formula; symmetry; system; method; remark; result
monoclinic (P21/c) HfO2 with Nb on 6.25% of the cation sites and N on 3.12% of the anion sites; -; stress-free, one quasi-random Hf30Nb2O62N2 cell; r²SCAN+rVV10; -; "mean atomic charge of Nb from Bader analysis 2.77 e; mean atomic charge of Hf from Bader analysis 2.72 e; mean atomic charge of O from Bader analysis -1.35 e; mean atomic charge of N from Bader analysis -1.62 e"
gaseous P(NCO)3; -; name: tris(isocyanato)phosphine; r²SCAN-D4//ωB97X-D3(BJ); not checked against measurements; "IE_v 9.39 eV; adiabatic IE 8.82 eV; adiabatic electron affinity 0.99 eV; E(neutral) − E(anion) at the anion's equilibrium geometry 3.31 eV"
diamond cubic Si; -; substitutional Re, charge 0, spin 1/2, about D2d symmetry, nucleus: Si with 4 Si at 2.35 to 2.36 Å, 3.86 Å from the atom with the most spin, mean of 8 alike; r²SCAN on HSE06 geometries; a mean over unlike nuclei or directions; atomic spin population (Voronoi partitioning) 0.016 electrons
zinc-blende InAs; No. 216; interstitial Si; HSE; "a lower state may be missing; this method missed its lab check"; "maximum stable charge state 2 e; lowest thermodynamically stable charge state 0.00 e"
the reaction Rh(C2H4)2Cp(g) + 5 (CH3)2NNH2(g) → Rh(s) + 5 CH3NCH2(g) + 2 C2H4(g) + 5 HCN(g) + 15/2 H2(g); -; -; CCSD(T) with measured sublimation enthalpies; -; ΔrH(298 K) 5.47 eV
the gas-phase dissociation SbPhCl2 → SbPhCl + Cl; -; -; r²SCAN-D4//ωB97X-D3(BJ); not checked against measurements; bond dissociation energy at 0 K 3.36 eV
a-HfO2 (6.7 OH/nm²); -; hexafluoroacetylacetone (enol) adsorbed, 1.19 nm² cell, gas at 10 Pa; transition-state theory on ωB97M-V//r²SCAN+rVV10; "not checked against measurements; one patch of a glass that a learned potential made"; log10 of the equilibrium site occupancy (fraction of sites) by the intact molecule at 250 °C, neglecting reactions -2.7
aqueous-phase reaction SiH2(OH)-Si(SiH3)(GeH3)2 + F⁻ (Si–Si cleavage, SiGe cluster model); -; 3 further explicit waters, etchant at 1 mol/L, associative path; ωB97M-V/C-PCM//B3LYP-D4; this method missed its lab check; "ΔG‡ at 25 °C (maximum rise in G from the reactants or any prior minimum) 38.7 kJ mol⁻¹; per-bond log10 TST rate (rate in s⁻¹) for 1 M etchant at T = 25 °C 6.0"
Mo; No. 229; randomly distributed substitutional Si on Mo sites, 12.0 per 100 lattice sites; r²SCAN on PBEsol geometries; -; density of states at the Fermi level 0.53 states/(eV atom)
gaseous GeF4(NHMe2)⁻; -; doublet, in loosely held pieces, anion of: (dimethylamine)tetrafluorogermanium; ωB97X-D3(BJ); -; energy of zero-point vibrations 2.769 eV
a-In-Ga-O (cation ratio In:Ga = 1:1); -; 36 Ga atoms, defect-free, quenched sample 3; r²SCAN; "not checked against measurements; a learned potential made the glass"; "rms deviation of per-atom initial-state Ga 1s shifts from their mean 0.17 eV; minimum minus mean Ga 1s binding energy in the initial-state approximation -0.39 eV; maximum initial-state Ga 1s binding-energy shift relative to the mean over these atoms 0.25 eV"
amorphous mixed oxide of indium, gallium and zinc in the atomic proportions 5:1:6; -; "In atom (with a share of the trapped electrons; neighbours O at 2.11, 2.13, 2.16 and 2.65 Å; nearest metal In at 2.78 Å; 4.52 Å from the defect) at interstitial H (charge -1; as a hydroxyl; nearest metals Zn at 2.4 Å, In at 2.6 Å, In at 2.8 Å, In at 2.9 Å and In at 3.1 Å)"; LAK ΔSCF on r²SCAN geometries; "not checked against measurements; a learned potential made the glass; metals trap two of the electrons, and in HSE06 such forms are almost never as stable as charge +1; includes a lasting rearrangement of the glass; without the cell's charged background, about 0.2 eV higher per unit of positive charge"; In 3d core-level shift (CLS) from the mean In binding energy in the pristine film -0.25 eV
W(110) with adsorbed WO2F; -; -; detailed balance with unit sticking on r²SCAN+rVV10//rev-vdW-DF2; the same calculation in rev-vdW-DF2 missed its lab check on binding energies; "log10(kd/s⁻¹) for desorption at 200 °C -41.1; log10(kd/s⁻¹) for desorption at 300 °C -30.7; log10(kd/s⁻¹) for desorption at 400 °C -23.5"
AlF3 adsorbed on α-cristobalite SiO2(101) with 4.9 single silanols per nm²; -; coverage 0.61 per nm², intact; ωB97M-V//r²SCAN+rVV10; "the same calculation in r2SCAN+rVV10 missed its lab check; counts from the monomer, though the vapour can be largely dimers"; adsorbate binding energy Eb (more negative = stronger binding) -1.87 eV
substitutional I at the Si site 0.3 Å below the Ni/Si-terminated NiSi(111) surface; -; axes b < a < c, I relaxes off the site; rev-vdW-DF2; this method missed its lab check on pure metals; "E_f(I_Si) vs. HI(g) − 0.5 H2(g) and solid Si -0.63 eV; segregation energy E_seg with respect to the same type of site at a depth of 4.9 Å (negative if this site is favoured) -3.90 eV"
clean Ru(0001) surface; -; "reaction Ru(EtCp)(dmpd) → C14H19Ru* + H* (by C-H scission; Ru(EtCp)(dmpd) = (2,4-dimethylpentadienyl)(ethylcyclopentadienyl)ruthenium) at a full inhibitor layer of 3-hexyne (bound by hexyne → C6H9* + ½ H2; 3.2 per nm²), less one molecule per cell,, 1.57 nm² cell"; r²SCAN+rVV10; not checked against measurements; reaction energy before product desorption, relative to the separated reactants 0.06 eV
e + IrO2I2 → I + IrO2I+ + 2e (dissociative ionization, gas phase); -; -; r²SCAN-D4//ωB97X-D3(BJ); not checked against measurements; Eth (thermochemical, 0 K) 10.28 eV
α-Al2O3(0001) following HF adsorption on the bare surface to θ = 15.3 nm⁻²; -; reaction HF(g) → HF(surface, split or whole), 1.37 nm² cell; RPBE//r²SCAN+rVV10; "not checked against measurements; a rebuilt layer, which a real surface needn't reach"; "average reaction energy from zero to this coverage -1.10 eV; mean energy change of the reaction on going from 10.2 nm⁻² to this coverage -0.49 eV"
TaN; No. 187; WC-type structure, in uniaxial strain normal to (0001), lateral lattice held; r²SCAN; past the first instability in r2SCAN; "elastic strain energy per atom under a tensile strain of 33% 1783.0 meV atom⁻¹; elastic strain energy per atom under a tensile strain of 36% 2017.6 meV atom⁻¹; elastic strain energy per atom under a tensile strain of 39% 2247.5 meV atom⁻¹"
aniline adsorbed on bare C54-TiSi2(001); -; coverage 0.64 per nm², intact; r²SCAN+rVV10; "the thin slab distorts; the surface is metastable, as it has a lower form; a bond of the surface opens"; "closest bonding distance of adsorbate N to surface Ti 2.30 Å; maximum adsorption-induced C–N bond length change 0.041 Å; maximum adsorption-induced N–H bond length change 0.012 Å; maximum change in C–C bond length upon adsorption 0.011 Å"
excess nitrogen atom in a-Ti37Al27C36; -; mean over cells; r²SCAN; "not checked against measurements; a learned potential made the glass"; zero-point correction to the activation energy of permeation (from N2 gas) 0.00 eV
amorphous In-Ga-Zn oxide (In:Ga:Zn = 2:1:1); -; O atom (bonded to 3 In at 2.08 to 2.25 Å), defect-free, quenched sample 6; r²SCAN with semicore states; "such values missed their lab check; a learned potential made the glass"; C_Q (e²qQ/h) of ¹⁷O 3.59 MHz
gas-phase dissociative ionization e⁻ + SiMe(NMe2)2 → Si(NMe2)2⁺ + CH3 + 2 e⁻; -; -; r²SCAN-D4//ωB97X-D3(BJ); not checked against measurements; Eth (thermochemical, 0 K) 9.03 eV
Al3Sc; Pm-3m; Ta migration by the vacancy mechanism, on Al's site, paired with a vacancy of Al; PBEsol on r²SCAN geometries; "not checked against measurements; sensitive to the numerical settings; activation energies built on it missed their lab check"; "migration energy for three-dimensional diffusion 1.43 eV; energy of the highest solute–vacancy exchange transition state above the lowest-energy solute–vacancy pair 1.43 eV"